Computed values

Calculations on NbSbP₂O₁₀ (P4mm) (ε_biax = +1.6% in the (001) plane) with r2SCAN yield a relative change in the (001) interplanar spacing of -0.723 %. Calculations on Cs$_2$KMoBrF$_5$ (I4mm) ((001)-plane biaxial strain: +1.5%) with CHGNet 0.3.0+D3(BJ) (machine-learned potential) yield a total energy per atom referenced to zero strain of 1.480 meV atom⁻¹ and a half-trace of the in-plane stress tensor (compression negative) of 0.638 GPa.